DFT (r2SCAN) predicts that Arᵢ in nickel monoaluminide in Pm3̄m (most favorable position, Ar surrounded by 4 Ni and 2 Al atoms) has a nearest Ar–Ni separation of 2.12 Å, a nearest Ar–Al separation of 2.19 Å and a distance between the Ar atom and the closest Al site of the perfect lattice of 1.59 Å.